formula	space group	case	method	remark	result
Hf-Al compound HfAl	Cmcm, orthorhombic	0.2 at% Hf above stoichiometry	RPBE + dilute-defect thermodynamics	the same calculation in r2SCAN missed its lab check on diffusion in compounds; a lower path may exist	effective activation energy for diffusion along a via the Al antisite-vacancy pair at 300 °C (formation + migration) 7.07 eV; total effective activation energy along a for diffusion by vacancy pairs (divacancies) at 300 °C, formation plus migration 4.87 eV
Cu-Al compound CuAl	C2/m, monoclinic	Al-rich by 0.2 at.%, β = 125°	PBEsol + dilute-defect thermodynamics	the same calculation in r2SCAN missed its lab check on diffusion in compounds; a lower path may exist	effective activation energy for diffusion along b via the Al antisite-vacancy pair at 300 °C (formation + migration) 1.28 eV; effective activation energy for diffusion along b via the Cu antisite-vacancy pair at 300 °C (formation + migration) 3.39 eV